Computed values

InGaTe2 [R-3m], neutral Te vacancy, 28-atom cell by MS2 (remark: doubtful) → near-Fermi-level density of states (DOS, window half-width ≈ 0.4 eV) 0.412 states/eV per atom
LaScH4 [R-3m] by WC → near-Fermi-level density of states (DOS, window half-width ≈ 0.4 eV) 0.310 states/eV per atom
Sn<sub>2</sub>CuAuNi<sub>4</sub> [R-3m, no. 166], Fe dopant on a Ni site (next to 3 Au, 1 Cu, 6 Ni and 4 Sn), 1-in-16 replacement by r2SCAN → near-Fermi-level density of states (DOS, window half-width ≈ 0.4 eV) 0.517 states/eV per atom, spin polarization near E<sub>F</sub> -6.45 %, net spin magnetization integrated over the cell 2.725 μ_B, maximum spin magnetic moment on a single atom 2.572 μ_B
Al<sub>3</sub>Ni [R-3m, no. 166], Cd dopant on an Al site (3-fold site), dopant: Cd, 16.7% by PBE → near-Fermi-level density of states (DOS, window half-width ≈ 0.4 eV) 0.436 states/eV per atom
TaNb2C3 [R32] by AM05 → near-Fermi-level density of states (DOS, window half-width ≈ 0.4 eV) 0.747 states/eV per atom, enthalpy of mixing ΔH<sub>mix</sub> from the P-6m2 end members NbC and TaC 0.286 meV per atom
TiAl [P-6m2], neutral Al vacancy, 36-atom cell by WC → near-Fermi-level density of states (DOS, window half-width ≈ 0.4 eV) 1.112 states/eV per atom
CrMo<sub>3</sub>N<sub>4</sub> [P-6m2, no. 187], neutral interstitial H, 32-site supercell by PBE → near-Fermi-level density of states (DOS, window half-width ≈ 0.4 eV) 0.557 states/eV per atom
B<sub>4</sub>N<sub>3</sub>P [Cm, no. 8], Si dopant on a N site (site 2 of 3), 1-in-15 replacement by PBEsol → near-Fermi-level density of states (DOS, window half-width ≈ 0.4 eV) 0.082 states/eV per atom
WGeSi [I4mm, no. 107], Sb dopant on a Ge site, 1-in-9 replacement by PBEsol → near-Fermi-level density of states (DOS, window half-width ≈ 0.4 eV) 0.207 states/eV per atom
TiZrGeSi<sub>3</sub> [C2, no. 5] by LAK → near-Fermi-level density of states (DOS, window half-width ≈ 0.4 eV) 0.319 states/eV per atom
Al2NP [R-3m], C substituting for N, 25% C by r2SCAN → near-Fermi-level density of states (DOS, window half-width ≈ 0.4 eV) 0.156 states/eV per atom
FeB-type TiSi [Pnma, no. 62], neutral interstitial B, 32-site supercell by PBEsol → near-Fermi-level density of states (DOS, window half-width ≈ 0.4 eV) 0.421 states/eV per atom
NiCu<sub>3</sub> [Pm-3m, no. 221], Mn dopant on a Cu site, dopant: Mn, 16.7% by PBEsol → near-Fermi-level density of states (DOS, window half-width ≈ 0.4 eV) 0.396 states/eV per atom, spin polarization near E<sub>F</sub> -4.72 %, net spin magnetization integrated over the cell 4.483 μ_B, maximum spin magnetic moment on a single atom 3.475 μ_B
Mo<sub>2</sub>TaTi [Fm-3m, no. 225], Hf dopant on a Ti site, 1-in-8 replacement by BLYP → near-Fermi-level density of states (DOS, window half-width ≈ 0.4 eV) 1.054 states/eV per atom
β-AuSe [C2/m, no. 12], Zn dopant on an Au site (4-fold site), 1-in-16 replacement by r²SCAN+D3(BJ)-ATM (remark: doubtful: it relaxed to a cell whose proportions differ from the given one's by over 8%) → near-Fermi-level density of states (DOS, window half-width ≈ 0.4 eV) 0.142 states/eV per atom
NbTiSi<sub>4</sub> [Amm2, no. 38], neutral Ti vacancy, 30-site supercell by PBEsol → near-Fermi-level density of states (DOS, window half-width ≈ 0.4 eV) 0.315 states/eV per atom
Ta<sub>3</sub>Se<sub>2</sub>S<sub>2</sub> [Cm, no. 8] by PBE → near-Fermi-level density of states (DOS, window half-width ≈ 0.4 eV) 0.458 states/eV per atom
NiPtSi<sub>2</sub> [P4mm, no. 99], Fe dopant on a Pt site, 1-in-8 replacement by r2SCAN → near-Fermi-level density of states (DOS, window half-width ≈ 0.4 eV) 0.190 states/eV per atom
AlCo<sub>8</sub>NbTa<sub>2</sub> [C2/m, no. 12] by PBE → near-Fermi-level density of states (DOS, window half-width ≈ 0.4 eV) 0.716 states/eV per atom, enthalpy of mixing ΔH<sub>mix</sub> from the C2/m end members Ta<sub>3</sub>Co<sub>8</sub>Al and Nb<sub>3</sub>Co<sub>8</sub>Al 0.206 meV per atom
WTaO<sub>4</sub> [Cmmm, no. 65] by r2SCAN → near-Fermi-level density of states (DOS, window half-width ≈ 0.4 eV) 0.406 states/eV per atom
SnSi<sub>5</sub>Ge<sub>5</sub>C [Pm, no. 6], neutral antisite C on the Ge sublattice (site 1 of 5), 24-site supercell by PBEsol → near-Fermi-level density of states (DOS, window half-width ≈ 0.4 eV) 0.182 states/eV per atom
Cu5AuSn2 [Amm2] by PBE → near-Fermi-level density of states (DOS, window half-width ≈ 0.4 eV) 0.280 states/eV per atom
W<sub>2</sub>Si<sub>3</sub>C<sub>5</sub> [P3m1, no. 156] by r2SCAN → near-Fermi-level density of states (DOS, window half-width ≈ 0.4 eV) 0.346 states/eV per atom
Mo<sub>3</sub>Sb<sub>7</sub> [Im-3m, no. 229] by TPSS (remark: doubtful) → near-Fermi-level density of states (DOS, window half-width ≈ 0.4 eV) 0.703 states/eV per atom